Simulation summary

- AlYLa2O6 (P-6m2): MACE-MPA-0 (machine-learned potential) enthalpy of formation -3.44 eV per atom
- Sn6AgAu5 (P-3m1): DFT (PBE) enthalpy of formation -0.17 eV per atom
- GaInN2 (P-4m2): DFT-LDA (remark: doubtful: it includes the strain energy of another functional's geometry) enthalpy of formation -0.44 eV per atom
- YCoC2 (Amm2): RPBE (remark: doubtful: it includes the strain energy of another functional's geometry) enthalpy of formation -0.41 eV per atom
- half-Heusler CoMnTe: DFT (PBE) enthalpy of formation -0.06 eV per atom
- Al2Cd2Li (P4/nmm): PET-OMAD-S (machine-learned potential) enthalpy of formation 0.07 eV per atom
- Sc3NO3 (R-3m): DFT (PBEsol) enthalpy of formation -3.09 eV per atom
- VTa2C3 (P-3m1): r2SCAN meta-GGA enthalpy of formation -0.65 eV per atom